First-principles data

1. AlS (space group Pnma): DFT (r2SCAN) R(58.4 nm) from TDDFT 5.8 %, R(30.4 nm) from TDDFT 0.18 %, TD-DFT optical penetration depth δ_p at λ = 58.4 nm 27.7 nm, TD-DFT optical penetration depth δ_p at λ = 30.4 nm 445.0 nm
2. LiAlSiS4 (space group Pnma, #62): DFT (r2SCAN) R(58.4 nm) from TDDFT 13.5 %, R(30.4 nm) from TDDFT 0.27 %, TD-DFT optical penetration depth δ_p at λ = 58.4 nm 18.3 nm, TD-DFT optical penetration depth δ_p at λ = 30.4 nm 325.5 nm, 1/e absorption depth at 30.4 nm normalised to that at 58.4 nm 17.7
3. WRe6Ru (space group P-6m2, #187): DFT (r2SCAN) R(58.4 nm) from TDDFT 48.4 %, R(30.4 nm) from TDDFT 0.30 %, TD-DFT optical penetration depth δ_p at λ = 58.4 nm 4.0 nm, TD-DFT optical penetration depth δ_p at λ = 30.4 nm 28.4 nm
4. VP2 (space group C2/m): DFT (LDA) R(58.4 nm) from TDDFT 35.5 %, R(30.4 nm) from TDDFT 0.19 %, TD-DFT optical penetration depth δ_p at λ = 58.4 nm 12.7 nm, TD-DFT optical penetration depth δ_p at λ = 30.4 nm 41.1 nm